Calculated properties

the barium aluminum arsenide Ba<sub>3</sub>AlAs<sub>3</sub> in Cmce (+2.25% shear strain between [010] and [001]) was studied in PBE+D3(BJ), where its hole conductivity effective mass (directional harmonic mean) equals 0.785 m_e.
TiSi<sub>2</sub>O<sub>6</sub> in C222 (at 4 GPa) was studied in PBE (remark: doubtful), where its hole conductivity effective mass (directional harmonic mean) equals 2.059 m_e.
the sodium lithium sulfide Na<sub>5</sub>LiS<sub>6</sub> in Amm2 (+2.4% biaxial strain in the (010) plane, other dimensions held) was studied in PBEsol, where its hole conductivity effective mass (directional harmonic mean) equals 0.970 m_e, its energy relative to the unstrained structure equals 4.573 meV atom⁻¹ and its mean biaxial stress (tension positive) equals 1.601 GPa.
the sodium lanthanum titanium oxide NaLaTi<sub>2</sub>O<sub>6</sub> in Amm2 (-1.2% biaxial strain in the (010) plane) was studied in PBE (remark: doubtful), where its hole conductivity effective mass (directional harmonic mean) equals 1.220 m_e.
Within LAK, ordered Hg<sub>0.2</sub>Zn<sub>0.8</sub>S<sub>0.6</sub>Se<sub>0.4</sub> in R3m is found to have a hole conductivity effective mass (directional harmonic mean) of 0.507 m_e.
Pb2ZrSnO6 in Amm2 (-2.25% biaxial strain in the (100) plane, other dimensions held) was studied in PBE, where its hole conductivity effective mass (directional harmonic mean) equals 0.528 m_e.
An isolated sheet of Ga<sub>3</sub>P<sub>3</sub>H<sub>2</sub> was studied in PBEsol, where its hole conductivity effective mass (directional harmonic mean) equals 0.221 m_e.
Within LDA, K<sub>2</sub>Ca<sub>2</sub>AsBi in P4mm (remark: doubtful) is found to have a hole conductivity effective mass (directional harmonic mean) of 2.012 m_e.
Within LDA, ordered GeS<sub>0.5</sub>Se<sub>0.5</sub> in Pmn2<sub>1</sub> (-0.5% biaxial strain in the (010) plane) is found to have a hole conductivity effective mass (directional harmonic mean) of 0.281 m_e.
Within LDA, ZnN2H4Se in P21 is found to have a hole conductivity effective mass (directional harmonic mean) of 0.529 m_e.
berndtite (SnS<sub>2</sub>) in P-3m1 (-0.8% biaxial strain in the (0001) plane) was studied in PBEsol+D3, where its hole conductivity effective mass (directional harmonic mean) equals 0.824 m_e, its energy relative to the unstrained structure equals 1.442 meV atom⁻¹ and its mean biaxial stress (tension positive) equals -1.284 GPa.
Within PBE, the barium lanthanum niobium oxide Ba<sub>2</sub>LaNbO<sub>6</sub> in C2/m (-2.4% biaxial strain in the (001) plane) is found to have a hole conductivity effective mass (directional harmonic mean) of 2.622 m_e, an energy relative to the unstrained structure of 10.15 meV atom⁻¹ and a mean biaxial stress (tension positive) of -4.169 GPa.
Sb4Se3SI4 in Pm (+1% uniaxial strain along [100]) was studied in PBE+D3(BJ), where its hole conductivity effective mass (directional harmonic mean) equals 0.926 m_e, its energy relative to the unstrained structure equals 0.243 meV atom⁻¹ and its applied uniaxial stress (σ > 0 for tension) equals 0.279 GPa.
Within PBEsol, the yttrium scandium gallium nitride YSc<sub>2</sub>Ga<sub>2</sub>N<sub>5</sub> in R-3m is found to have a hole conductivity effective mass (directional harmonic mean) of 0.621 m_e.
the cadmium zinc niobium sulfide CdZnNb<sub>2</sub>S<sub>7</sub> in C2 (+0.75% biaxial strain in the (001) plane) was studied in PBEsol, where its hole conductivity effective mass (directional harmonic mean) equals 0.490 m_e, its energy relative to the unstrained structure equals 0.237 meV atom⁻¹ and its mean biaxial stress (tension positive) equals 0.350 GPa.
Within PBE+D3(BJ), Mg2H2SiO5 in Imm2 is found to have a hole conductivity effective mass (directional harmonic mean) of 5.159 m_e.